crystal  space group  case  method  remark  result
the reaction Ta(CH3)2(NH2)Cl2* → Ta(CH3)2Cl2* + NH2* on N-terminated ε-TaN(10-11)  -  -  harmonic transition-state theory on r2SCAN+rVV10//rev-vdW-DF2  the same calculation in rev-vdW-DF2 missed its lab check on barriers  300 °C reverse rate constant per site at unit coverages, log10(k/s⁻¹) 3.5
rutile TiO2 codoped with 1 Sb_Ti and 1 N_O per 16 f.u.  -  lowest arrangement found, stress-free, space group Cm, the ideal rutile cell's axes a ≤ b, single domain at 0 K and fixed strain  DFT (PBEsol)  the same calculation in r2SCAN+rVV10 missed its lab check; functionals disagree on whether it's polar; seems to include a switch that may be irreversible; the cell is polar, so this may be a frozen ferroelectric's response; undoped rutile TiO2 comes out much too soft  differential permittivity along c averaged over fields from −1 to +1 MV/cm 325; field-induced polarization at 1 MV/cm along c (stiffer field polarity) 17.35 μC/cm2; stored energy per unit volume at 1 MV/cm applied along c in the stiffer sense 7.41 J/cm³; change in c-axis polarization on applying 1 MV/cm along c with the softer polarity 39.98 μC/cm2; capacitive energy density at a c-axis field of 1 MV/cm (dielectrically softer polarity) 7.56 J/cm³
an extra K atom in amorphous Ta40W35Si25  -  relaxed from the largest voids, mean over sites  PBEsol on r2SCAN geometries  the same calculation in r2SCAN missed its lab check; a learned potential made the glass; single hops understate the barrier to diffusion  lowest single-hop migration barrier 1.80 eV; solution energy at the transition state of the lowest-barrier hop (bulk K reference) 7.55 eV
amorphous InGaZnO4 (cooled at 3 K/ps)  -  O atom (bonded to 2 In, 1 Ga and 1 Zn; to 1 In, 1 Ga and 1 Zn without the defect; 3.15 Å from the defect) at an O vacancy with one H 2.2 Å away (charge -1; as H on metal; the missing O was bonded to 1 In, 1 Ga and 2 Zn; the metals nearest to the vacant site are Ga at 1.7 Å, Zn at 1.8 Å, Zn at 2.3 Å, In at 2.4 Å and Zn at 2.9 Å)  LAK on r2SCAN geometries  such values missed their lab check; a learned potential made the glass; metals trap two of the electrons, and in HSE06 such forms are almost never as stable as charge +1  ¹⁷O quadrupolar coupling constant C_Q 2.72 MHz
clean Pd(111) surface  -  C atom (bonded to N and 2 C, and to Pd of the surface) of intact adsorbed aniline, coverage 0.95 per nm²  r2SCAN ΔSCF on r2SCAN+rVV10 geometries  not checked against measurements  core-level C 1s binding-energy shift (relative to C bonded to N and 2 C in gaseous aniline, after adding the adsorbate-free surface's work function) -0.49 eV; initial-state part of the C 1s shift (relative to C bonded to N and 2 C in gaseous aniline, after adding the adsorbate-free surface's work function) 2.57 eV; final-state (screening) part of the C 1s shift (relative to C bonded to N and 2 C in gaseous aniline, after adding the adsorbate-free surface's work function) -3.06 eV
Hf0.75Zr0.25O2:Sc (Pca2₁, 6.25% cation-site substitution, 1.56% of O sites vacant for charge balance)  -  stress-free, one quasi-random Hf23Zr7Sc2O63 cell, uniform polarization reversal with oxygen crossing the cation planes, through Pbcm  DFT-LDA  not checked against measurements  ferroelectric switching barrier 156.2 meV per formula unit; ΔE(reversed − initial), same dopant site occupancy 0.9 meV per formula unit; ½ΔP on switching, c-axis component 66.8 μC/cm2
gaseous iBu  -  name: isobutyl radical  binary-encounter-Bethe (BEB) theory on G0W0 levels//ωB97X-D3(BJ)  not checked against measurements  k_ion (Maxwellian electrons, k_BT = 2 eV) 2.7e-16 m³/s; k_ion (Maxwellian electrons, k_BT = 3 eV) 2.2e-15 m³/s; k_ion (Maxwellian electrons, k_BT = 5 eV) 1.5e-14 m³/s; k_ion (Maxwellian electrons, k_BT = 10 eV) 8e-14 m³/s
bixbyite In2O3  Ia-3  Si on In's site next to interstitial O, charge -1, C1 symmetry, local vibrational mode: the 3rd highest of 6 found about its light atoms, mainly a stretch of O-Si  r2SCAN meta-GGA  its lab check passed, but had no case like this; further local modes may be missing  ²⁸Si→³⁰Si isotope shift of the harmonic frequency for the defect's Si atom -9.5 1/cm; ¹⁶O → ¹⁸O isotope shift of the harmonic frequency for an O atom 1.65 Å from the defect Si atom -29.0 1/cm
clean (10-10) facet of AlN  -  ordered monolayer of the phosphonic acid C6H6F9O3P (R-PO(OH)2 → RPO3H* + H*, R = 1H,1H,2H,2H-perfluorohexyl, H* on a surface anion), 2.59 molecules per nm², 2 per cell  optB88-vdW on rev-vdW-DF2 geometries  this kind of calculation missed its lab check; such changes were mostly too negative; protons moved, so the layer isn't quite the equation's product  change in work function after coating, taken as the vacuum-level step with band bending neglected 2.20 eV
Zn-substituted γ-InSe (R3m, 2% Zn on the In site, 3.4×10²⁰ cm⁻³)  -  bulk layered crystal, periodic array of neutral dopants, site beside 3 Se and 1 In (in its layer's lower half, along z), at the undoped r2SCAN+rVV10 lattice, site symmetry 3m, no spin-orbit coupling  LAK on r2SCAN+rVV10 geometries  the same calculation in HSE06 missed its lab check; another form is close in energy, and other methods may prefer it  theoretical E_g(charged) − E_g(neutral) for the undoped host with as many holes in jellium 0.009 eV; optical band gap widening (undoped host, same hole concentration, jellium background) 0.468 eV; optical effective mass of the undoped host with the same number of holes in a jellium background 0.505 m0; unscreened ħω_p (undoped host, same hole concentration in jellium) 0.963 eV
reaction AlH(Cp)* → AlH* + (Cp)* on Al/Cu-terminated θ-CuAl2(101)  -  -  RPBE//rev-vdW-DF2  this method puts whole depositions too far uphill  Δ_rE for separately adsorbed species 0.50 eV
molybdenum mononitride (MoN)  Pnma, No. 62  Fe_i center  RPBE on r2SCAN geometries  not checked against measurements; the perfect host can distort, which makes this less sure  solution energy of Fe relative to bulk Fe 3.45 eV
ZB indium(III) phosphide  -  In_P center, net spin 0 μB at charge +4 and 1 μB at charge +3  r2SCAN meta-GGA  one charge is never the lowest (negative U); one charge would lose its carrier to a band; such values missed their lab check  reorganisation energy λ for q = +3, starting at the q = +4 equilibrium geometry 0.56 eV
wurtzite GaN  P63mc  interstitial Pt, charge +1, spin 1/2, about C1 symmetry, nucleus: N with 3 Ga at 1.90 to 2.05 Å and 1 Pt at 1.97 Å, 1.97 Å from the atom with the most spin  DD-PBE0 on HSE06 geometries  -  ¹⁴N isotropic hyperfine coupling constant 8.61 MHz; axial part b of the ¹⁴N hyperfine interaction (A∥ = a_iso + 2b) 12.2 MHz; quadrupolar coupling constant C_Q for nitrogen-14 -1.33 MHz; spin density integrated over the atom's Voronoi cell 0.237 electrons
Li/Y co-substituted wurtzite ZnO with cation-site fractions of 8.33% Li and 8.33% Y  -  stress-free, one quasi-random Zn40Li4Y4O48 cell  r2SCAN+rVV10  not checked against measurements  thickness-mode electromechanical coupling coefficient kt² 14.4 %
Cu(110) clean surface  -  reaction N2H4 → NHNH2* + H* (dissociative adsorption), 1.08 nm² cell  r2SCAN+rVV10  not checked against measurements  adsorption energy prior to reaction, negative for binding -1.50 eV; reaction energy ΔE, separated reactants → product -1.02 eV; energy of the product at the best site found, relative to the separated reactants -1.29 eV